Simulation summary

YI3 [R-3, #148], 300 K
functional: r2SCAN+rVV10
100 × F_cubic/F_harmonic at classical thermal displacements: 21
four-phonon share of heat-carrying phonon scattering in per cent: 18
percentage contribution of tunneling to thermal conductivity: 9

Ba2Bi2Si4O13 [C2/c, #15], 600 K
functional: DFT (r2SCAN)
100 × F_cubic/F_harmonic at classical thermal displacements: 20
four-phonon share of heat-carrying phonon scattering in per cent: 23
percentage contribution of tunneling to thermal conductivity: 53

ordered Sr0.25Ca0.75S [Cmmm, #65], 300 K
functional: DFT (r2SCAN)
100 × F_cubic/F_harmonic at classical thermal displacements: 18
four-phonon share of heat-carrying phonon scattering in per cent: 11
percentage contribution of tunneling to thermal conductivity: 2

SnGe2O4 [P4_2/mbc, #135], 600 K
functional: DFT (r2SCAN)
100 × F_cubic/F_harmonic at classical thermal displacements: 22
four-phonon share of heat-carrying phonon scattering in per cent: 11
percentage contribution of tunneling to thermal conductivity: 11

Sr2CuCrO3S [P4/nmm, #129], 300 K
functional: DFT (r2SCAN)
100 × F_cubic/F_harmonic at classical thermal displacements: 17
four-phonon share of heat-carrying phonon scattering in per cent: 17
percentage contribution of tunneling to thermal conductivity: 12

SrAcAl3O7 [Cmm2], at 600 K
functional: DFT (r2SCAN)
100 × F_cubic/F_harmonic at classical thermal displacements: 21
four-phonon share of heat-carrying phonon scattering in per cent: 17
percentage contribution of tunneling to thermal conductivity: 32

BaCuScTe2Se [Cmcm, #63], 300 K
functional: r2SCAN+rVV10
100 × F_cubic/F_harmonic at classical thermal displacements: 21
four-phonon share of heat-carrying phonon scattering in per cent: 10
percentage contribution of tunneling to thermal conductivity: 8

Mg2CoCr3S8 [R-3m, #166], 300 K
functional: DFT (r2SCAN)
100 × F_cubic/F_harmonic at classical thermal displacements: 16
four-phonon share of heat-carrying phonon scattering in per cent: 4
percentage contribution of tunneling to thermal conductivity: 1